Calculated properties

Within r²SCAN+rVV10 with HSE06 band edges, P on the Si site in tetragonal MgCu2SiTe4 (I-42m, no. 121) is found to have a zero-phonon line (ZPL) for electron capture at q = +1 of 0.90 eV, an E_rel (e⁻ capture at q = +1) of 0.13 eV, a mean energy of the phonons coupled to electron capture by a center of charge +1 of 19 meV, a lower-bound estimate of the Huang–Rhys parameter S for electron trapping in charge state +1 of 6.8, a classical electron capture barrier ΔE_b (initial charge +1) of 1.15 eV and a PL peak position for radiative electron capture by the +1 charge state of 0.77 eV.
Br on N's site in beta-Si3N4 (P63/m) (site 2c at 1/3 2/3 0.25) was studied in DD-RSH-CAM (remark: further charges may be stable), where its zero-phonon line (ZPL) for electron capture at q = +2 equals 3.73 eV, its E_rel (e⁻ capture at q = +2) equals 2.55 eV, its mean energy of the phonons coupled to electron capture by a center of charge +2 equals 26 meV, its lower-bound estimate of the Huang–Rhys parameter S for electron trapping in charge state +2 equals 96.4, its classical electron capture barrier ΔE_b (initial charge +2) equals 0.14 eV and its PL peak position for radiative electron capture by the +2 charge state equals 1.19 eV.
Within r²SCAN with HSE06 band edges, a vacancy on the B sublattice in cristobalite-type boron phosphate (I-4, no. 82) (remark: further charges may be stable) is found to have a zero-phonon line (ZPL) for electron capture at q = -2 of 3.76 eV, an E_rel (e⁻ capture at q = -2) of 1.48 eV, a mean energy of the phonons coupled to electron capture by a center of charge -2 of 112 meV, a lower-bound estimate of the Huang–Rhys parameter S for electron trapping in charge state -2 of 13.3, a classical electron capture barrier ΔE_b (initial charge -2) of 0.88 eV and a PL peak position for radiative electron capture by the -2 charge state of 2.28 eV.
In on the Cd site in stannite CdCu2SiTe4 (I-42m, no. 121) was studied in r²SCAN+rVV10 with HSE06 band edges, where its ZPL energy for hole capture by the 0 charge state equals 1.14 eV, its Franck-Condon shift d_FC for capture of a hole by a center of charge 0 equals 0.22 eV, its mean energy of the phonons coupled to hole capture by a centre of charge 0 equals 20 meV, its Huang–Rhys factor S (lower bound, hole capture, q = 0) equals 11.0, its classical hole capture barrier (q = 0) equals 0.95 eV and its PL peak position for radiative hole capture by the 0 charge state equals 0.92 eV.
Within r²SCAN+rVV10 with HSE06 band edges, interstitial H in triclinic CsSbH2Cl8 (P-1, no. 2) is found to have a ZPL energy for hole capture by the 0 charge state of 2.15 eV, a Franck-Condon shift d_FC for capture of a hole by a center of charge 0 of 1.16 eV, a PL peak position for radiative hole capture by the 0 charge state of 0.98 eV and a FWHM at 300 K of the luminescence from hole capture by a centre of charge 0 of 0.62 eV.
A vacancy on the Sn sublattice in Janus SnSeS (P3m1, no. 156) was studied in r²SCAN+rVV10 with HSE06 band edges, where its zero-phonon line (ZPL) for electron capture at q = +1 equals 0.95 eV, its E_rel (e⁻ capture at q = +1) equals 0.64 eV, its mean energy of the phonons coupled to electron capture by a center of charge +1 equals 24 meV, its lower-bound estimate of the Huang–Rhys parameter S for electron trapping in charge state +1 equals 27.1 and its classical electron capture barrier ΔE_b (initial charge +1) equals 0.04 eV.
S on the In site in chalcopyrite copper indium sulfide (I-42d, no. 122) was studied in r²SCAN with HSE06 band edges, where its zero-phonon line (ZPL) for electron capture at q = +1 equals 0.76 eV, its E_rel (e⁻ capture at q = +1) equals 0.17 eV, its mean energy of the phonons coupled to electron capture by a center of charge +1 equals 19 meV, its lower-bound estimate of the Huang–Rhys parameter S for electron trapping in charge state +1 equals 9.2, its classical electron capture barrier ΔE_b (initial charge +1) equals 0.51 eV and its PL peak position for radiative electron capture by the +1 charge state equals 0.59 eV.
Sn on the Bi site in tetragonal Bi2DyO4I (P4/mmm, no. 123) was studied in r²SCAN with HSE06 band edges, where its ZPL energy for hole capture by the -1 charge state equals 1.25 eV, its Franck-Condon shift d_FC for capture of a hole by a center of charge -1 equals 0.67 eV, its mean energy of the phonons coupled to hole capture by a centre of charge -1 equals 41 meV, its Huang–Rhys factor S (lower bound, hole capture, q = -1) equals 16.5, its classical hole capture barrier (q = -1) equals 0.12 eV and its PL peak position for radiative hole capture by the -1 charge state equals 0.58 eV.